DFT results

Li2ZnAl [Fm-3m] was studied in PBE (remark: without LO-TO splitting), where its ω<sub>max</sub>(Γ) equals 379 cm⁻¹. Within PBEsol, a sheet of MoS2 (remark: without LO-TO splitting) is found to have an ω<sub>max</sub>(Γ) of 472 cm⁻¹. ScCu<sub>2</sub>GaO<sub>4</sub> [P-3m1, trigonal] (+3% biaxial strain in the (0001) plane) was studied in MACE-MPA-0 (machine-learned potential) (remark: without LO-TO splitting), where its ω<sub>max</sub>(Γ) equals 674 cm⁻¹. Within MACE-MPA-0 (machine-learned potential), WFeCo3Cu3 [P-4m2] (remark: without LO-TO splitting) is found to have an ω<sub>max</sub>(Γ) of 250 cm⁻¹. Within PBE, NaAu<sub>2</sub> [Fd-3m, cubic] (-1.5% biaxial strain in the (001) plane) (remark: without LO-TO splitting) is found to have an ω<sub>max</sub>(Γ) of 197 cm⁻¹. Within PET-OMat-S (machine-learned potential), RuNi<sub>3</sub>Si<sub>8</sub> [Cmmm, orthorhombic] (remark: without LO-TO splitting) is found to have an ω<sub>max</sub>(Γ) of 403 cm⁻¹. Within PBEsol, ScBi<sub>2</sub>FeO<sub>6</sub> [R3, rhombohedral] (remark: without LO-TO splitting) is found to have an ω<sub>max</sub>(Γ) of 633 cm⁻¹. Within PBE, a two-dimensional (2D) nanosheet of WSe<sub>2</sub> (+1% biaxial strain in its plane) (remark: without LO-TO splitting) is found to have an ω<sub>max</sub>(Γ) of 296 cm⁻¹.